crystal  symmetry  system  method  surface energy [J/m²]
Cu2AlBSe4(103) surface  I-4  -  r²SCAN  0.52
zinc-blende GaN  F-43m  (110) surface  r²SCAN+rVV10  2.26
MnNi2(118) surface  I41/amd  -  r²SCAN  2.22
Y5Si3(10-12) surface  P63/mcm  -  r²SCAN  1.18